{"compound": "bond-breaking step CH3CH2I* → C2H5* + I* on fluorine-precovered molybdenum (110), 10.7 F nm⁻²", "system": "cell cross-section 1.12 nm^2", "method": "harmonic transition-state theory on optB88-vdW//rev-vdW-DF2", "remark": "the same calculation in rev-vdW-DF2 missed its lab check on clean surfaces' barriers; the layer has a lower arrangement that the search missed; the layer rearranges into a higher form than its reference, and a lower one may exist; any barrier to entering the layer is left out; further bonds break past the saddle", "log10(reaction probability per collision from the gas) at 300 °C, site blocking by the layer ignored": 0.0}
{"compound": "H2O* decomposition to OH* and H* on the (0001) face of ruthenium carrying 2.5 acetylacetonate groups per square nanometer", "system": "1.59 nm² cell, acac: acetylacetonate", "method": "harmonic transition-state theory on r2SCAN+rVV10//rev-vdW-DF2", "remark": "the same calculation in rev-vdW-DF2 missed its lab check on clean surfaces' barriers; any barrier to entering the layer is left out", "log10(reaction probability per collision from the gas) at 300 °C, site blocking by the layer ignored": -2.2}